Computed values

Task: estimate the r²SCAN+D3(BJ) result for C<sub>12</sub>H<sub>14</sub>Cl<sub>4</sub>N<sub>4</sub>O<sub>2</sub>Pt in No. 2 (at a pressure of 1.5 GPa).
Answer: theoretical electronic band gap 1.80 eV

Task: estimate the PBEsol+DMFT result for KNi<sub>2</sub>Te<sub>2</sub> in No. 139.
Answer: theoretical electronic band gap 0.00 eV

Q: What does MS0 give for Ti<sub>6</sub>C in No. 162?
A: The theoretical electronic band gap is 0.00 eV.

Task: estimate the HSE06 result for Mg<sub>2</sub>Sc<sub>6</sub>O in No. 225 (at a pressure of 6 GPa).
Answer: theoretical electronic band gap 0.00 eV